Simulation summary

the study of a defect (r²SCAN+rVV10, against HSE06's band edges) gives S vacancy in Zn5SeS4 [P3m1] a formation energy of the defect with the Fermi level at mid-gap, under growth conditions that favour it of 1.99 eV. the study of a defect (r²SCAN, against HSE06's band edges) gives Vac_Se in chalcopyrite silver selenogallate a formation energy of the defect with the Fermi level at mid-gap, under growth conditions that favour it of 1.95 eV.